DFT results

r2SCAN+rVV10 run on PO(OMe)3 adsorbed on hydroxylated α-Al2O3(0001), with 15.3 bridging OH per nm², molecularly adsorbed at 0.73 per nm² finished: adsorbate net charge from Bader analysis = 0.01 e, vacuum level shift upon adsorption = -0.57 eV
rev-vdW-DF2 run on O-precovered Mo(110) (10.7 O per nm²) with adsorbed NH₃, A = 1.12 nm² (remark: the layer has a lower arrangement that the search missed) finished: q_ads (Bader) = 0.14 e, ΔWF on adsorption = -0.67 eV, largest harmonic frequency of the adsorbed species = 3424 cm-1
rev-vdW-DF2 run on CH2CC adsorbed on Ru(0001) precovered with 3.9 CN per nm², 1.02 nm² cell (remark: the layer rearranges into a higher form than its reference, and a lower one may exist) finished: q_ads (Bader) = -0.59 e, ΔWF on adsorption = -0.12 eV, largest harmonic frequency of the adsorbed species = 3103 cm-1
r2SCAN+rVV10 run on SiF₂ on an otherwise clean Cu(111) surface, molecularly adsorbed at 1.14 per nm² (remark: a lower site may have been missed) finished: adsorbate net charge from Bader analysis = 0.14 e, adsorbate-induced work-function shift, Δφ = 0.33 eV
rev-vdW-DF2 run on Rh(acac)(cod) adsorbed on Rh(111) precovered with 2.5 CH3 per nm², 1.57 nm² cell, acac: acetylacetonate, cod: 1,5-cyclooctadiene (remark: the layer rearranges into a higher form than its reference, and a lower one may exist; the search may have missed a lower arrangement of the layer) finished: q_ads (Bader) = -0.37 e, ΔWF on adsorption = -0.39 eV, largest harmonic frequency of the adsorbed species = 3024 cm-1
r2SCAN+rVV10 run on CH₄ adsorbed on aminated monoclinic HfO₂ (001) with surface densities of 3.8 bridging NH₂ and 3.8 bridging OH per nm², molecularly adsorbed at 0.95 per nm² (remark: the surface is metastable, as it has a lower form) finished: adsorbate net charge from Bader analysis = -0.01 e, vacuum level shift upon adsorption = -0.03 eV
r2SCAN+rVV10 run on SiF₂ adsorbed on a bare TiN(100) slab, molecularly adsorbed at 0.86 per nm² finished: adsorbate net charge from Bader analysis = -0.03 e, adsorbate-induced work-function shift, Δφ = 0.71 eV
rev-vdW-DF2 run on SiBrI adsorbed on Si-terminated NbSi2(10-12) (remark: some starts fell apart, so it may be short-lived) finished: q_ads (Bader) = -0.31 e, ΔWF on adsorption, 1.53 nm² per adsorbate = -0.10 eV, largest harmonic frequency of the adsorbed species = 440 cm-1